compound	symmetry	case	functional	remark	result
monoclinic Si3GeN4	Pm, no. 6	-	r2SCAN meta-GGA	-	mean electronic relative permittivity 5.048; long-wavelength refractive index (mean over directions) 2.247
monoclinic MgZnCd2TeSe3	Cm, no. 8	-	r2SCAN meta-GGA	doubtful	mean electronic relative permittivity 6.138; long-wavelength refractive index (mean over directions) 2.478
cubic Mg3ZnS4	P-43m, no. 215	-	DFT-LDA	-	mean electronic relative permittivity 4.637; long-wavelength refractive index (mean over directions) 2.153; birefringence (extraordinary less ordinary index) 0.000
orthorhombic GaHBr	Immm, no. 71	-	DFT (PBEsol)	-	mean electronic relative permittivity 4.931; long-wavelength refractive index (mean over directions) 2.221
rhombohedral MgIn2SiO6	R-3, no. 148	-	AM05	-	mean electronic relative permittivity 4.295; long-wavelength refractive index (mean over directions) 2.072; birefringence (extraordinary less ordinary index) -0.056
Rb6OTe2	P-3m1	on the lattice of Cs6OTe2	r2SCAN+D3(BJ)-ATM	-	mean electronic relative permittivity 3.638; long-wavelength refractive index (mean over directions) 1.907
hexagonal CsIF2	P6_3/mmc, no. 194	-	DFT (PBEsol)	-	mean electronic relative permittivity 2.417; long-wavelength refractive index (mean over directions) 1.555; birefringence (extraordinary less ordinary index) 0.121
rhombohedral NaLaBi2O6	R3, no. 146	-	DFT (PBEsol)	doubtful	mean electronic relative permittivity 8.290; long-wavelength refractive index (mean over directions) 2.879
cubic Li6PO5Cl	F-43m, no. 216	-	BLYP	-	mean electronic relative permittivity 2.633; long-wavelength refractive index (mean over directions) 1.623; birefringence (extraordinary less ordinary index) 0.000
CsSnSe3	P-1	-	DFT (PBEsol)	doubtful	mean electronic relative permittivity 6.412; long-wavelength refractive index (mean over directions) 2.532
tetragonal CsLiZnO2	I-4m2, no. 119	-	r2SCAN meta-GGA	-	mean electronic relative permittivity 3.584; long-wavelength refractive index (mean over directions) 1.893; birefringence (extraordinary less ordinary index) -0.040
tetragonal Ti2Rh2AsP	P-4m2, no. 115	-	r2SCAN+D3(BJ)	doubtful	mean electronic relative permittivity 16.44; long-wavelength refractive index (mean over directions) 4.054
tetragonal K2BeGeTe4	I-4, no. 82	ε_biax = +3% in the (001) plane, all other strains zero	SOGGA11	-	mean electronic relative permittivity 6.710; long-wavelength refractive index (mean over directions) 2.590
tetragonal Cs2SCl4Br2	I4/mmm, no. 139	-	HLE16	-	mean electronic relative permittivity 3.035; long-wavelength refractive index (mean over directions) 1.742; birefringence (extraordinary less ordinary index) 0.110
trigonal SrBeSbH	P3m1, no. 156	-	r2SCAN+D3(BJ)-ATM	-	mean electronic relative permittivity 8.551; long-wavelength refractive index (mean over directions) 2.924
monoclinic PbB2Se3S	C2, no. 5	-	r2SCAN meta-GGA	-	mean electronic relative permittivity 8.166; long-wavelength refractive index (mean over directions) 2.858
LiNbRhTl	F-43m	-	DFT (PBEsol)	doubtful	mean electronic relative permittivity 27.36; long-wavelength refractive index (mean over directions) 5.230
monoclinic LaY3In4S12	Pm, no. 6	-	r2SCAN meta-GGA	-	mean electronic relative permittivity 7.284; long-wavelength refractive index (mean over directions) 2.699
hexagonal NaBeAs	P6_3/mmc, no. 194	-	DFT (PBEsol)	doubtful	mean electronic relative permittivity 8.320; long-wavelength refractive index (mean over directions) 2.885
triclinic YSc5WO12	P1, no. 1	-	DFT (PBEsol)	-	mean electronic relative permittivity 5.158; long-wavelength refractive index (mean over directions) 2.271
trigonal MgHg2Zn3S6	P3m1, no. 156	-	DFT (PBEsol)	doubtful	mean electronic relative permittivity 6.844; long-wavelength refractive index (mean over directions) 2.616
Ba2CdSe2F2	P-4m2	-	DFT-LDA	-	mean electronic relative permittivity 5.105; long-wavelength refractive index (mean over directions) 2.259; birefringence (extraordinary less ordinary index) -0.248; lowest optical phonon at the zone centre (negative if imaginary) 62.56 cm⁻¹
FrNa2AsSe4	I-42m	on the lattice of FrNa2AsS4	r2SCAN+D3(BJ)	-	mean electronic relative permittivity 4.553; long-wavelength refractive index (mean over directions) 2.134
BaCaPd2O6	Amm2	-	DFT (PBEsol)	doubtful	mean electronic relative permittivity 11.30; long-wavelength refractive index (mean over directions) 3.361
rhombohedral NiHgF6	R-3, no. 148	-	DFT (PBEsol)	doubtful	mean electronic relative permittivity 5.457; long-wavelength refractive index (mean over directions) 2.336
tetragonal MgHgS2	P-4m2, no. 115	-	AK13	-	mean electronic relative permittivity 4.783; long-wavelength refractive index (mean over directions) 2.187
tetragonal Cu2InBSe4	I-4, no. 82	-	DFT (PBEsol)	doubtful	mean electronic relative permittivity 11.43; long-wavelength refractive index (mean over directions) 3.380
SrZnCdF6	P312	+2% biaxial strain in the (0001) plane	r2SCAN+D4	-	mean electronic relative permittivity 2.210; long-wavelength refractive index (mean over directions) 1.487; birefringence (extraordinary less ordinary index) -0.048
monoclinic RbGeH3	P2_1/m, no. 11	-	DFT (PBEsol)	-	mean electronic relative permittivity 3.850; long-wavelength refractive index (mean over directions) 1.962
trigonal Be2HgZnTe4	P3m1, no. 156	-	DFT (PBEsol)	doubtful	mean electronic relative permittivity 9.312; long-wavelength refractive index (mean over directions) 3.051
tetragonal K2MgCl2I2	I4/mmm, no. 139	-	DFT (PBEsol)	-	mean electronic relative permittivity 3.212; long-wavelength refractive index (mean over directions) 1.792; birefringence (extraordinary less ordinary index) 0.051
monoclinic Pb3Ge3S2Se2Te2	Cm, no. 8	-	DFT (PBEsol)	doubtful	mean electronic relative permittivity 24.25; long-wavelength refractive index (mean over directions) 4.924